First-principles data

With r2SCAN+rVV10, we obtain for the etch step *OH + *OH → *O + H2O(g) (H2O forming from OH and a neighbouring OH; once the site has reacted with 2 HF) on clean a-Al<sub>2</sub>O<sub>3</sub> surface (at a site with one O that starts bonded to H at 0.97, Al at 1.86 and Al at 1.87 Å, whose 0.97 Å bond breaks, 1.11 nm² cell) (remark: one patch of a glass that a learned potential made) a O-H distance at the transition state (a bond that the reaction forms) of 0.98 Å, a scissile O–H bond length in the transition structure of 2.19 Å, an O-Al distance at the TS (shorter of the two bonds cleaved) of 1.93 Å, a transition-state O-Al bond length, longer of the two bonds broken of 2.71 Å and a TS imaginary frequency (lower bound) of 220 1/cm. With r2SCAN on r2SCAN+rVV10 geometries, we obtain for reacted HCHO (inserted into a surface Si-Si bond) on Si(100)-(2×1) with two Cl atoms per dimer, one at each end (surface coverage 0.85 nm⁻²) (remark: other products may be lower) an adsorption-induced vacuum level shift ΔE<sub>vac</sub> (relative to the surface without adsorbate) of -0.22 eV. With DFT (r2SCAN), we obtain for migration of Ag atoms through the bulk iridium lattice (remark: this method missed its lab check) an energy of Ag in the substitutional position above its ground-state configuration there of 0.00 eV and a ΔE(Ag_Ir–V_Ir) vs. the lowest-energy Ag configuration there of 1.46 eV. Calculations on a F–Sc defect pair (FO–ScHf) in monoclinic HfO<sub>2</sub> (No. 14) (charge +1, spin 1/2, on the O site with 3 Hf at a mean 2.08 Å, about C1 symmetry, nucleus: Hf with 7 O at 2.04 to 2.23 Å, 2.23 Å from the atom with the most spin) with hybrid DFT (HSE06) (remark: the isotropic part lacks core polarization) yield a Hf-177 isotropic HFCC of -14.5 MHz and a ¹⁷⁷Hf anisotropic hyperfine parameter b (A∥ = a + 2b) of -0.64 MHz. With DFT (r2SCAN), we obtain for the C interstitial (C<sub>i</sub>) in TaB<sub>2</sub> (tantalum boride) (No. 191) (another low-energy configuration, C with 2 neighboring B, 1.03 Å from the closest B site of the perfect crystal) (remark: the real crystal is probably full of vacancies, unlike this ideal one) a Bader charge on C of -2.24 e and a C Bader volume of 9.3 Å3. With r2SCAN ΔSCF on r2SCAN+rVV10 geometries, we obtain for an O atom (in O3; bonded to O, and to Cl of the surface) of reacted O3 (turned into ClO3 (with Cl from the slab, on Si)) on (101) face of alpha-cristobalite (SiO<sub>2</sub>) bearing 4.9 chlorine atoms per square nanometer (surface coverage 0.61 nm⁻²) (remark: its lab check passed, but had no case like this; other products may be lower; less sure, as electrons probably drifted into a level that the hole pulls down) an O 1s core-level binding energy (CLBE, from the surface's pre-adsorption vacuum level, aligned to one measured peak) of 541.27 eV, an O 1s core-level shift with respect to the substrate line of 2.81 eV and an O 1s core-level shift from the substrate line (final-state part only) of -0.90 eV. Calculations on Mo on C's site in C (Fd-3m) (charge +1, spin 1/2, about C2v symmetry, nucleus: C with 4 C at 1.52 to 1.55 Å, 3.97 Å from the atom with the most spin, mean of 4 alike) with hybrid DFT (HSE06) yield an isotropic ¹³C hyperfine coupling constant of 1.54 MHz, an anisotropic ¹³C HFC A<sub>aniso</sub> (A∥ = A<sub>iso</sub> + 2A_aniso) of 0.49 MHz, a Voronoi spin population of the atom of 0.002 electrons and a p-orbital spin population in the atom's PAW sphere of 0.001 electrons. Calculations on the etch step (*Ge)2Ge(OH)2 + H2O(g) + H2O(g) → (*Ge)Ge(OH)3 + *GeH + H2O(g) (H2O breaking the Ge-Ge back bond, with a second H2O as the proton's relay; once the site has reacted with 1 H2O) on (111)-oriented germanium in which every top surface atom carries one H atom (lateral cell size: 1.25 nm²) with RPBE//r2SCAN+rVV10 (remark: not checked against measurements) yield a ΔE<sub>ads</sub> of the co-adsorbed reactant pair (negative if favorable) of -0.36 eV, a relative energy of the separated products (separated reactants = 0) of 0.67 eV, an energy of reaction for the most favourable site examined, with reactants and products at infinite separation of 0.64 eV, an energy change on forming the adsorbed products from the separated reactants of 0.72 eV and a desorption energy E<sub>des</sub> of the volatile product of -0.05 eV.